HSE06 ΔSCF on r2SCAN geometries run on amorphous oxide of In and Ga in the atomic ratio 1:5, Ga atom (neighbours O at 1.79, 1.83, 1.84 and 1.86 Å; nearest metal Ga at 2.71 Å; 2.2 Å from the defect) at an O vacancy (charge +2; the missing O was bonded to 1 In and 2 Ga; nearest metals Ga at 2.2 Å, Ga at 2.4 Å, Ga at 2.8 Å, Ga at 2.8 Å and In at 2.9 Å) (remark: not checked against measurements; a learned potential made the glass; without the cell's charged background, about 0.2 eV higher per unit of positive charge) finished: Ga 2p core-level shift (CLS) from the mean Ga binding energy in the pristine film = 0.10 eV